free-standing (001) slab of tetragonal (P42/nmc) HfO2 with 6 cation layers, lattice allowed to relax in the film plane, areas evaluated as cut, nothing adsorbed, axes of the 3.6 × 3.6 × 5.2 Å cell by LDA on r²SCAN+rVV10 geometries (remark: not checked against measurements; the film left that phase as it relaxed, and what it became depends on the search) => surface excess energy per unit area relative to the parent crystal, averaged over both sides 1.164 J/m^2, ΔE_tot w.r.t. the bulk P21/c phase 422.5 meV per cation, magnitude of the vacuum potential step across the slab 0.00 eV